Simulation summary

Sr-Ga-Al compound SrGa₂Al₂ (I4/mmm) by DFT-r2SCAN => density 4.46 g/cm³, energy above competing phases -34 meV/atom, cohesive energy 3.37 eV/atom, states at Fermi level 0.27 per eV per atom
nickel titanium nitride NiTi₆N₄ (Cmcm) by DFT-r2SCAN => density 5.55 g/cm³, energy above competing phases 2 meV/atom, cohesive energy 6.29 eV/atom, states at Fermi level 0.47 per eV per atom
ZnScGaO4 (P4322) by r2SCAN+rVV10 => density 5.27 g/cm³, energy above competing phases 43 meV/atom, cohesive energy 5.53 eV/atom
SrGa2O4 (Pnma) by DFT-r2SCAN => density 6.28 g/cm³, energy above competing phases 101 meV/atom, cohesive energy 5.05 eV/atom
nickel aluminum telluride Ni₆AlTe₂ (I4mm) by r2SCAN+rVV10 => density 8.27 g/cm³, energy above competing phases 41 meV/atom, cohesive energy 4.51 eV/atom, states at Fermi level 0.50 per eV per atom
orthorhombic ruthenium diboride by DFT-r2SCAN => density 7.58 g/cm³, energy above competing phases -14 meV/atom, cohesive energy 6.54 eV/atom, states at Fermi level 0.18 per eV per atom; vs expt.: density = 7.567 g/cm³ (X-ray)
MgAl2Se4 (R-3m) by r2SCAN+rVV10 => density 3.90 g/cm³, energy above competing phases 23 meV/atom, cohesive energy 4.00 eV/atom
cesium magnesium chloride Cs₄MgCl₆ (R-3c) by r2SCAN+rVV10 => density 3.38 g/cm³, energy above competing phases 21 meV/atom, cohesive energy 3.49 eV/atom